{"formula": "TeMoO6", "sg": "#127", "xc": "PET-OMat-S (machine-learned potential)", "atomic volume [A^3/atom]": 13.4}
{"formula": "Zr4Co7Ge6", "sg": "#229", "case": "[001] axis strained uniaxially by +0.5%", "xc": "revPBE", "density of states within about 0.4 eV of the Fermi energy [states/eV per atom]": 0.553, "E_strained − E_unstrained [meV per atom]": 0.238, "σ (uniaxial, tension positive) [GPa]": 1.047}